According to r2SCAN meta-GGA, Tc3Rh (Pmm2) has a crystal density of 11.76 g/cm3, a cohesive energy of 6.17 eV atom⁻¹ and a total density of states (TDOS) at EF of 0.985 per eV per atom.
According to GGA-PBE, strontium selenite (SrSeO3) (Pnma) has a crystal density of 4.12 g/cm3, a ΔE vs. competing phases of 29 meV atom⁻¹ and a cohesive energy of 4.59 eV atom⁻¹.
At the r²SCAN+U level, RbFe(S2O3)2 (C2/m) shows a crystal density of 2.85 g/cm3 and a ΔE vs. competing phases of 150 meV atom⁻¹.
According to r2SCAN meta-GGA, Mn2Pd4InSb (P4/mmm) has a crystal density of 9.78 g/cm3, a ΔE vs. competing phases of 22 meV atom⁻¹, a cohesive energy of 3.98 eV atom⁻¹ and a total density of states (TDOS) at EF of 0.38 per eV per atom.
At the GGA-PBE level, CsHgCl3 (P2_13) shows a crystal density of 2.96 g/cm3, a ΔE vs. competing phases of 51 meV atom⁻¹ and a cohesive energy of 2.23 eV atom⁻¹.
Experimentally, NaMnO2 (β, Pmmn) has a density of 4.2 g/cm³. According to r²SCAN+U+rVV10, sodium manganese dioxide (NaMnO2) (I4_1/amd) has a crystal density of 4.35 g/cm3.
According to r2SCAN meta-GGA, TcP2O7 (Pa-3) has a crystal density of 3.29 g/cm3, a ΔE vs. competing phases of 47 meV atom⁻¹ and a cohesive energy of 5.38 eV atom⁻¹.
As measured, Rh2O3 (phase not stated) has a density of 8.2 g/cm³ (hexagonal). According to r2SCAN meta-GGA, rhodium(III) oxide (Rh2O3) (P3m1) has a crystal density of 7.10 g/cm3, a ΔE vs. competing phases of 203 meV atom⁻¹ and a cohesive energy of 4.57 eV atom⁻¹.
At the r2SCAN meta-GGA level, cesium tin iodide (CsSnI3) (Cmcm) shows a crystal density of 4.61 g/cm3, a ΔE vs. competing phases of 14 meV atom⁻¹ and a cohesive energy of 2.60 eV atom⁻¹.
According to r²SCAN+U+rVV10, NbVF6 (R-3) has a crystal density of 3.98 g/cm3 and a ΔE vs. competing phases of -7 meV atom⁻¹.
At the r2SCAN meta-GGA level, LiAg2VO4 (Pc) shows a crystal density of 5.31 g/cm3, a ΔE vs. competing phases of 13 meV atom⁻¹ and a cohesive energy of 4.60 eV atom⁻¹.
According to r²SCAN+rVV10, CdPdCl6 (C2) has a crystal density of 3.63 g/cm3, a ΔE vs. competing phases of -27 meV atom⁻¹ and a cohesive energy of 2.63 eV atom⁻¹.
When GaBr3 (orthorhombic) is measured, the density is 3.69 g/cm³ (298 K). According to r²SCAN+D4, GaBr3 (P21/c) has a crystal density of 3.93 g/cm3 and a ΔE vs. competing phases of -201 meV atom⁻¹.
According to r2SCAN meta-GGA, La6In2ON (Fm-3m) has a crystal density of 6.80 g/cm3, a ΔE vs. competing phases of -16 meV atom⁻¹, a cohesive energy of 4.93 eV atom⁻¹ and a total density of states (TDOS) at EF of 0.40 per eV per atom.
According to r2SCAN meta-GGA, Ba3Fe2IrO9 (R3m) has a crystal density of 6.99 g/cm3, a ΔE vs. competing phases of 32 meV atom⁻¹, a cohesive energy of 5.33 eV atom⁻¹ and a total density of states (TDOS) at EF of 0.26 per eV per atom.
According to r2SCAN meta-GGA, CsBaBiThO6 (F-43m) has a crystal density of 7.81 g/cm3, a ΔE vs. competing phases of 33 meV atom⁻¹ and a cohesive energy of 5.28 eV atom⁻¹.